First-principles data

compound & space group & case & theory & remark & result \\
\hline
SrCuN & P4_2/mmc, tetragonal & - & DFT (PBEsol) & - & bulk modulus B0 92 GPa \\
RhPtAl2 & P4/mmm, tetragonal & - & DFT (PBEsol) & - & bulk modulus B0 209 GPa \\
Ba2LaRuO6 & P-1, triclinic & under biaxial strain of +0.5% in the (100) plane & hybrid DFT (HSE06) & not the ground state & magnetic moment per atom 0.3 Bohr magnetons per atom \\
HfVSe4 & P2/m, monoclinic & - & DFT (LDA) & - & magnetic moment per atom 0.1 Bohr magnetons per atom \\
Ca2SF2 & P-3m1, trigonal & - & DFT (PBEsol) & - & static k value 9 \\
YIn2S3 & P-3m1, trigonal & fixed YSc2S3 cell & DFT (PBEsol) & - & theoretical E_gap 0.0 eV \\
ScPt2Sn & P4/mmm, tetragonal & - & DFT (LDA) & without LO-TO splitting & top zone-centre optical mode 230 cm-1 \\
CoRh2Au & I-4m2 & - & SevenNet-l3i5 (machine-learned potential) & without LO-TO splitting & top zone-centre optical mode 179 cm-1 \\